DFT results

* ErPdIn (space group P-62m): DFT-r2SCAN ħω_p 3.9 eV, vF,rms 0.39 ×10⁶ m/s, logarithmic average phonon frequency ω_log 9.4 meV, coupling-weighted RMS phonon energy 11 meV, λ⟨ω²⟩ 86 meV², λ-weighted median phonon energy 10 meV
* KScSeS (space group R3m, no. 160): DFT-r2SCAN mass-specific isochoric heat capacity at 298 K 0.480 J/(g K)